Calculated properties

Task: estimate the r2SCAN+rVV10 result for Ag2HgSe4Si (space group I-42m).
Answer: conduction-band effective mass 0.09 m0

Q: What does r2SCAN+rVV10 give for C15H13AgN8O3 (space group P-1)?
A: The conduction-band effective mass is 5.30 m0.

Task: estimate the r2SCAN+rVV10 result for BiPaS4 (space group P2/m).
Answer: conduction-band effective mass 2.70 m0

Task: estimate the r2SCAN+U result for NiO4Se (space group Cmcm).
Answer: conduction-band effective mass 0.47 m0

Task: estimate the r2SCAN+rVV10 result for AgBaBiSe3 (space group P21/m).
Answer: conduction-band effective mass 0.33 m0

Task: estimate the r²SCAN result for F12Mg3PbRb4 (space group Im-3m).
Answer: conduction-band effective mass 1.90 m0

Task: estimate the r²SCAN result for Bi2O6Te (space group Cmce).
Answer: conduction-band effective mass 0.51 m0

Q: What does r²SCAN give for Cs3F6Sm (space group C2/m)?
A: The conduction-band effective mass is 0.51 m0.

Task: estimate the r²SCAN result for Nb3O24P6Sb (space group Pc).
Answer: conduction-band effective mass 12.00 m0

Task: estimate the r²SCAN result for GdO8Rb3V2 (space group P-3m1).
Answer: conduction-band effective mass 1.50 m0

Q: What does r²SCAN give for Ag2AlS6Ti2 (space group C2/m)?
A: The conduction-band effective mass is 1.20 m0.

Task: estimate the r2SCAN+rVV10 result for C8H17Cl4N3O4Sn (space group Ima2).
Answer: conduction-band effective mass 7.20 m0

Q: What does r²SCAN give for Tc2O2F3 (space group C2/c)?
A: The conduction-band effective mass is 4.50 m0.

Q: What does r2SCAN+U give for Rb2CoAuO4 (space group Amm2)?
A: The conduction-band effective mass is 9.30 m0.

Task: estimate the r2SCAN+rVV10 result for C3H8S2 (space group P21/c).
Answer: conduction-band effective mass 1.60 m0

Q: What does r2SCAN+rVV10 give for C4H5NO2S2 (space group P212121)?
A: The conduction-band effective mass is 8.10 m0.

Q: What does r²SCAN give for Bi3I2O4Rb (space group Amm2)?
A: The conduction-band effective mass is 0.52 m0.

Task: estimate the r²SCAN result for CrO4Pd (space group Cmmm).
Answer: conduction-band effective mass 0.92 m0

Q: What does r²SCAN give for Ga2O4Sr (space group Ama2)?
A: The conduction-band effective mass is 0.39 m0.

Task: estimate the r2SCAN+rVV10 result for S7Sb2Ta2 (space group Imm2).
Answer: conduction-band effective mass 0.64 m0

Q: What does r2SCAN+rVV10 give for C8H12Br2Se (space group C2/c)?
A: The conduction-band effective mass is 0.74 m0.

Q: What does r2SCAN+U give for MoO6Sr2Ta (space group P21/c)?
A: The conduction-band effective mass is 0.75 m0.

Q: What does r²SCAN give for β-AgGaO2?
A: The conduction-band effective mass is 0.26 m0.

Q: What does r2SCAN+rVV10 give for Cs2Cu2S4Zr (space group C222)?
A: The conduction-band effective mass is 0.62 m0.